DFT results

With r2SCAN ΔSCF on r2SCAN+rVV10 geometries, we obtain for a surface Hf atom (bonded to 6 O, and to C of the adsorbate; 0.8 Å below the adsorbate-free surface's top heavy atom) beside reacted AlEt3 (split into C4H10Al (on Hf and O) and C2H5 (on Hf)) on pristine (001) facet of m-HfO$_2$ (coverage = 0.95/nm2) (remark: its lab check passed, but had no case like this; the surface is metastable, as it has a lower form; other products may be lower; less sure for a transition metal in a compound) a core-level Hf 4f7/2 binding-energy shift (relative to the substrate's own line) of 0.02 eV, an initial-state part of the Hf 4f7/2 shift (relative to the substrate's own line) of 0.06 eV and a final-state (screening) part of the Hf 4f7/2 shift (relative to the substrate's own line) of -0.04 eV.